Calculated properties

| crystal | space group | system | theory | remark | result |
|---|---|---|---|---|---|
| (101) surface of α-cristobalite SiO2 with 4.9 Q³ silanols/nm² | - | band of the symmetric Si-O stretch of O bonded to two Si (mixed with the motion of the slab's own bonds; skeletal bend at Si bonded to C and three O; one mode per cell) at the reacting site after the step O-H* + SiPh(OMe)3 → O-SiPh(OMe)2* + MeOH, in-plane cell area of 1.6 nm² | rev-vdW-DF2 | such values missed their lab check in r2SCAN+rVV10; the product may have lower forms; less sure, as it couples to atoms that were held | harmonic wavenumber 728 cm-1 |
| ordered Hf0.5Zr0.5O2 | Pc | H-Sc pair (H_{i}–Sc_{Hf}), polar orthorhombic phase, Hf and Zr in alternate (001) planes, charge 0, C1 symmetry, local vibrational mode: the 2nd highest of 3, a bend or wag of H across its bond to O | RPBE at r2SCAN's lattice | - | harmonic wavenumber 863 cm-1 |
| H/Ge(110) (H-capped everywhere but the reacting site) | - | band of the rock of AsH2 bonded to Ge (mixed with the wag of AsH2 bonded to Ge; one mode per cell) at the reacting site after the step AsH3(g) → AsH2* + H* (at two bonded surface atoms (bare Ge and bare Ge)), in-plane cell area of 1.4 nm² | r2SCAN+rVV10 | the product may have lower forms | harmonic wavenumber 610 cm-1; harmonic wavenumber with D in place of H 437 cm-1 |
| surface-hydroxylated α-Al2O3(0001) with bridge-bonded OH at an areal density of 15.3 nm⁻² | - | band of the Al-O stretch of OH bonded to two Al (mixed with the motion of the slab's own bonds; one mode per cell) at the reacting site after the step O-H* + SiMe3Cl → O-SiMe3* + HCl, in-plane cell area of 1.4 nm² | GGA-PBEsol | such values missed their lab check in r2SCAN+rVV10; the product may have lower forms; less sure, as it couples to atoms that were held | harmonic wavenumber 645 cm-1 |
| gaseous RuF(OH) | - | name: fluoro(hydroxo)ruthenium | ωB97X-D3(BJ) | - | harmonic wavenumber (mode 1 of 6 in ascending order) 124 cm-1; harmonic wavenumber (mode 2 of 6 in ascending order) 140 cm-1; harmonic wavenumber (mode 3 of 6 in ascending order) 529 cm-1; harmonic wavenumber (mode 4 of 6 in ascending order) 611 cm-1; harmonic wavenumber (mode 5 of 6 in ascending order) 686 cm-1; harmonic wavenumber (mode 6 of 6 in ascending order) 3929 cm-1 |
| (0001)-oriented SiC (4H polytype) with one OH bonded to each uppermost silicon atom | - | band of the Si-O stretch of OH bonded to Si (mixed with the motion of the slab's own bonds; the higher in wavenumber of 2 such; one mode per cell), in-plane cell area of 1.0 nm² | GGA-PBEsol | an idealized termination | harmonic wavenumber 919 cm-1 |
| amorphous Si3N4 with 4.3 F and 4.3 NH per nm² | - | band of the antisymmetric Si-N stretch of NH bonded to two Si (mixed with the bend of NH bonded to two Si; one mode per cell), in-plane cell area of 1.2 nm² | GGA-PBEsol | such values missed their lab check in r2SCAN+rVV10; one small patch, and a learned potential made the glass | harmonic wavenumber 934 cm-1 |
| gaseous SO2Cl⁺ | - | singlet, cation of: chlorodioxosulfur | ωB97X-D3(BJ) | - | harmonic wavenumber (mode 1 of 6 in ascending order) 338 cm-1; harmonic wavenumber (mode 2 of 6 in ascending order) 413 cm-1; harmonic wavenumber (mode 3 of 6 in ascending order) 444 cm-1; harmonic wavenumber (mode 4 of 6 in ascending order) 652 cm-1; harmonic wavenumber (mode 5 of 6 in ascending order) 1276 cm-1; harmonic wavenumber (mode 6 of 6 in ascending order) 1592 cm-1 |
| H/Si(110) (H-capped everywhere but the reacting site) | - | band of the bend of SiH bonded to three Si (mixed with the bend of SiH bonded to Ge and two Si; one mode per cell) at the reacting site before the step SiH2Cl2(g) → SiHCl2* + H* (at two bonded surface atoms (bare Ge and bare Ge)), in-plane cell area of 1.3 nm² | GGA-PBEsol | - | harmonic wavenumber 601 cm-1 |
| 2H-MoS2 | - | H-O pair (H_{i}–O_{S}), 2H polytype, at the measured lattice, charge +1, C3v symmetry, local vibrational mode: the 3rd highest of 3 | r²SCAN | - | harmonic wavenumber 514 cm-1; harmonic wavenumber (D in place of the defect's H) 504 cm-1; harmonic wavenumber (¹⁸O in place of ¹⁶O at the defect's O) 495 cm-1 |
| InGaZnO4 | P2/m | N-N pair (NO–NO), Ga and Zn ordered in rows, charge -1, C1 symmetry, local vibrational mode: the highest of 2 | r²SCAN | its lab check passed, but had no case like this | harmonic wavenumber 767 cm-1; harmonic wavenumber (¹⁵N in place of ¹⁴N at both of the defect's N) 746 cm-1 |
| clean Si0.75Ge0.25(001)-2×1 | - | band of the Si-Si stretch of SiH bonded to two Cl and Si (mixed with the motion of the slab's own bonds; symmetric Si-Cl stretch of Cl bonded to Si; one mode per cell) at the reacting site after the step SiH2Cl2(g) → SiHCl2* + H* (at the two atoms of one dimer (bare Si and bare Si)), 2.4 nm² cell | GGA-PBEsol | the product may have lower forms | harmonic wavenumber 436 cm-1 |